Simulation summary

ordered Rb0.5Na0.5PbSb0.5As0.5 in Cm, no. 8 was studied in LDA, where its RbNaPb2As2–RbNaPb2Sb2 mixing energy (P3m1 endmembers as reference) equals 8.421 meV/atom.